Calculated properties

Co₂PdNi₂(110) surface [I4mm, no. 107], 7.1 Å slab by vdW-DF-cx → DOS within ~0.2 eV of EF 1.234 states/eV per atom, spin polarization around the Fermi energy -74.05 %, largest on-site spin moment 1.897 Bohr magnetons
IrRh₂Sn(100) surface [I4/mmm, no. 139], 4.0 Å slab by GGA-PBE → DOS within ~0.2 eV of EF 1.170 states/eV per atom
CoAl₂, (001)-cut slab, ≈8 Å thick, Al → Ru substitution at the outermost Al sites by r²SCAN → DOS within ~0.2 eV of EF 0.719 states/eV per atom, spin polarization around the Fermi energy -42.90 %, largest on-site spin moment 1.846 Bohr magnetons
rock-salt InN [Fm-3m] by DFT-LDA (remark: doubtful) → DOS within ~0.2 eV of EF 0.031 states/eV per atom
MnNi₂Ge₂ [Cmcm, no. 63] by DFT-LDA (remark: doubtful) → DOS within ~0.2 eV of EF 1.417 states/eV per atom
PdTeSe(112̄0) surface [P3m1, no. 156], 9.8 Å slab by DFT-LDA → DOS within ~0.2 eV of EF 0.305 states/eV per atom
ScVSi₄, (110)-cut slab, thickness: approx. 8 Å, indexing: ordered cell, substitution: Mg for outermost Sc by GGA-PBEsol (remark: doubtful: the cells may differ in a second way, such as a distortion that only some of them made, so their differences needn't come from the stated change) → DOS within ~0.2 eV of EF 0.619 states/eV per atom
SrPdCdGa₂(110) surface [P4/nmm, no. 129], 8.8 Å slab by revPBE (remark: doubtful) → DOS within ~0.2 eV of EF 0.429 states/eV per atom
indium metal (In) [I4/mmm, no. 139] by r2SCAN+D3(BJ) → DOS within ~0.2 eV of EF 0.417 states/eV per atom, mean Fermi speed 15.93 10⁵ m/s
Hf₃NbC₄ [R3̄m, no. 166] by GGA-PBE → DOS within ~0.2 eV of EF 0.250 states/eV per atom
TaB, (110) film, about 11 Å thick by GGA-PBEsol → DOS within ~0.2 eV of EF 0.541 states/eV per atom
costibite CoSbS [Pmn21] by GGA-PBEsol → DOS within ~0.2 eV of EF 0.191 states/eV per atom
tantalum digermanide (TaGe₂) [Fddd, no. 70], (001) face, 11.1 Å slab by GGA-PBE → DOS within ~0.2 eV of EF 0.633 states/eV per atom
TaWC(112̄0) surface [P3m1, no. 156], 4.6 Å slab by r2SCAN+rVV10 → DOS within ~0.2 eV of EF 0.732 states/eV per atom
β-cobalt monoaluminide(110) surface, 6.0 Å slab by DFT-LDA → DOS within ~0.2 eV of EF 0.926 states/eV per atom
LiHg₃ [P6₃/mmc, no. 194] by LDA (VWN) → DOS within ~0.2 eV of EF 0.294 states/eV per atom
dihafnium sulfide (Hf₂S) [P6₃/mmc, no. 194], (101̄0) face, 11.7 Å slab by GGA-PBE → DOS within ~0.2 eV of EF 0.743 states/eV per atom
Cu2Sb-type diiron arsenide(100) surface, 7.3 Å slab by DFT-LDA → DOS within ~0.2 eV of EF 1.124 states/eV per atom, spin polarization around the Fermi energy -57.35 %, largest on-site spin moment 2.538 Bohr magnetons
PtSeTe(112̄0) surface [P3m1, no. 156], 5.9 Å slab by r²SCAN → DOS within ~0.2 eV of EF 0.299 states/eV per atom
Ni₃Fe, (111)-cut slab, ≈10 Å thick, Ni → Pt substitution at the outermost Ni sites by LDA (VWN) → DOS within ~0.2 eV of EF 0.864 states/eV per atom, largest on-site spin moment 2.903 Bohr magnetons
arsenic (As) [Cmce, no. 64] by PBE+D3(BJ) → DOS within ~0.2 eV of EF 0.085 states/eV per atom
molybdenum hemicarbide (Mo₂C) [Pbcn, no. 60], (010) face, 9.1 Å slab by GGA-PBE → DOS within ~0.2 eV of EF 0.718 states/eV per atom
WMoVS₆ [Cm, no. 8] by DFT-LDA → DOS within ~0.2 eV of EF 0.368 states/eV per atom
cobalt monoboride (CoB) [Pnma, no. 62], (001) face, 7.8 Å slab by GGA-PBE → DOS within ~0.2 eV of EF 0.711 states/eV per atom
RhCo [R-3m], (11-20) surface, 6.6 Å film by AM05 → DOS within ~0.2 eV of EF 1.506 states/eV per atom, spin polarization around the Fermi energy -31.25 %, largest on-site spin moment 2.016 Bohr magnetons
VW₂Si₆(001) surface [Fmmm, no. 69], 13.6 Å slab by WC → DOS within ~0.2 eV of EF 0.548 states/eV per atom
La₂Ni₂In(100) surface [P4/mbm, no. 127], 15.0 Å slab by r²SCAN → DOS within ~0.2 eV of EF 0.736 states/eV per atom
Hf5C2N3 [I4/mmm], (110) surface, 6.8 Å film by GGA-PBE → DOS within ~0.2 eV of EF 0.224 states/eV per atom
cuprostibite (dicopper antimonide), (001) face, 6.1 Å slab by PBE+D3(BJ) (remark: doubtful) → DOS within ~0.2 eV of EF 0.376 states/eV per atom
FeMoSi2 [P21] by GGA-PBEsol → DOS within ~0.2 eV of EF 0.778 states/eV per atom, spin polarization around the Fermi energy 3.92 %, largest on-site spin moment 0.263 Bohr magnetons
copper (Cu), (111)-cut slab, thickness t ≈ 10 Å by GGA-PBEsol → DOS within ~0.2 eV of EF 0.329 states/eV per atom
Ti₃SnS₈ [P3̄m1, no. 164], 2D form, 2-layer slab by PBE+rVV10L (remark: doubtful) → DOS within ~0.2 eV of EF 0.074 states/eV per atom